First-principles data

r²SCAN+rVV10 with HSE06 band edges gives Sb(0001) on Al2O3(01−12) (corundum structure) an electron barrier of 4.83 eV.
r²SCAN+rVV10 with HSE06 band edges predicts that MoSi2(110) [I4/mmm] on top of Sr2ZnN2(001) [I4/mmm] (remark: this method failed a lab check: a barrier's change between two metals on one substrate) has an electron barrier of 0.74 eV and a hole barrier of 0.88 eV.